HSE06 ΔSCF on HSE06+D3(BJ) geometries gives an S atom (bonded to 3 Mo at 2.35 to 2.36 Å; 3.1 Å from the defect's centre; 1.5 Å into the monolayer MoS2 from the other interface) at an S vacancy (charge +1; spin moment 1 μB; 1.6 Å into the monolayer MoS2 from the interface) in a stack of single-layer MoS₂ with an amorphous Al₂O₃ overlayer (remark: atoms' shifts narrowly missed their lab check; one small model of the interface; the mean of any spin-split line; includes a move of the unpaired electrons, which photoemission may not show) a defect-induced shift in the S 2p binding energy of the same atom of 0.35 eV.